First-principles data

formula & system & functional & remark & quadrupole coupling C_Q of ¹⁷O [MHz] \\
\hline
amorphous In-Ga oxide (In:Ga = 2:1) & O atom (bonded to 3 In; 3.37 Å from the defect) at interstitial H (charge -1; as a hydroxyl; nearest metals In at 2.8 Å, In at 2.9 Å, Ga at 2.9 Å, In at 3.0 Å and In at 3.1 Å) & LAK on r²SCAN geometries & such values missed their lab check; a learned potential made the glass; metals trap two of the electrons, and in HSE06 such forms are almost never as stable as charge +1; includes a lasting rearrangement of the glass & 5.39 \\
Ga2O3 in the amorphous phase & O atom (bonded to 3 Ga at 1.89 to 1.97 Å), sample 7, generated by quenching, no defect introduced & LAK on r²SCAN geometries & such values missed their lab check; a learned potential made the glass & -5.69 \\